{"compound": "Ag diffusion along the coincidence interface of Cu(111) with N-terminated WC-type TaN(0001)", "system": "matched at 4:3 surface cells, rotated by 30°, TaN strained by -0.6% and -0.6%", "method": "PBEsol", "remark": "the same calculation in r2SCAN missed its lab check; an idealized interface", "Em of the Ag–vacancy complex on Cu sites, ∥ [-101] [eV]": 0.99, "Em of the Ag–vacancy complex on Cu sites, ∥ [1-21] [eV]": 0.99}